DFT results

According to r2SCAN+rVV10, a vacuum-separated ZrO2 (010) slab containing 6 cation layers and constructed from the monoclinic structure (space group P21/c) (each surface carrying 2 added H2O per 27 Å²) (remark: not checked against measurements; sensitive to the arrangement of H) has an average bond length d_avg of O coordinated to 3 metal atoms at the surface with higher E_vac of 2.12 Å, an average Bader charge of O bonded to 3 cations at the surface with the higher vacuum level of -1.31 e, a ⟨d(OH–cation)⟩ for OH bound to 1 cation (higher-vacuum-level surface) of 2.12 Å, a mean QTAIM charge of OH bonded to 1 cation at the surface with the higher vacuum energy level of -0.70 e, a mean length of the bonds from μ_2-OH to cations on the higher-vacuum-level face of 2.15 Å and a mean Bader charge on OH coordinated to 2 cations on the higher-vacuum-level side of -0.68 e.

At the r2SCAN+rVV10 level, a substrate-free film comprising 5 (111) cation planes of the cubic HfO2 crystal (P-43m) (at -3% biaxial strain, bare, held to its symmetry) (remark: not checked against measurements; keeps its phase only while its symmetry is held) shows an average bond length d_avg of O coordinated to 3 metal atoms at the surface with negative polarization charge of 2.17 Å, an average partial charge (Bader) of O with cation coordination number 3 at the negative polar surface of -1.34 e, an average bond length d_avg of O coordinated to 4 metal atoms at the surface with negative polarization charge of 2.17 Å and an average partial charge (Bader) of O with cation coordination number 4 at the negative polar surface of -1.34 e.